Simulation summary

Ir(111)-(2×2) with 0.25 ML of O in fcc sites, F atom (bonded to Ta, and to Ir of the surface; one of 2 alike) of intact adsorbed TaF5, coverage 0.98 × 10¹⁴ cm⁻² by r²SCAN+rVV10 (remark: a bond of the surface opens) => F-Ta bond distance 2.08 Å, F(adsorbate)-Ir(surface) bond distance 2.12 Å, perpendicular height above the outermost heavy atom of the adsorbate-free substrate 0.9 Å